PET-MAD-S 1.6 (machine-learned potential) gives calcium hafnate (space group R3̄c) an energy relative to the Imma structure of 6.29 meV/atom.